Simulation summary

PBEsol + Landauer transport predicts that the Σ11 (113)[1-10] symmetric tilt grain boundary in bcc W (remark: the same calculation in r2SCAN missed its lab check) has a specific resistance of 1.24 fΩ m², a mean electron reflectivity of 53.9 % and a Landauer conductance divided by cross-sectional area of 0.4335 ×10¹⁵ S/m².

PBEsol + Landauer transport gives the Σ33 (441)[1-10] symmetric tilt grain boundary in fcc Cu (remark: the same calculation in r2SCAN missed its lab check; a lower structure may exist; may depend on the cell's size) a specific resistance of 0.214 fΩ m², a mean electron reflectivity of 19.9 % and a Landauer conductance divided by cross-sectional area of 0.9326 ×10¹⁵ S/m².

PBEsol+SOC + Landauer transport predicts that the fcc Ir(001)/O (3.4 atoms/nm²)/fcc Ir(001) interface (layers listed bottom to top, close-packed directions aligned) (remark: the same calculation in r2SCAN missed its lab check on sharp joins of pure metals; an idealized interface) has a specific resistance of 0.232 fΩ m², a mean electron reflectivity of 31.1 % and a Landauer conductance divided by cross-sectional area of 1.336 ×10¹⁵ S/m².

r²SCAN + Landauer transport predicts that the Σ13 (431)[-111] symmetric tilt grain boundary in CsCl-type NiAl (remark: this method missed its lab check on pure metals' clean boundaries) has a specific resistance of 0.856 fΩ m², a mean electron reflectivity of 47.2 % and a Landauer conductance divided by cross-sectional area of 0.5508 ×10¹⁵ S/m².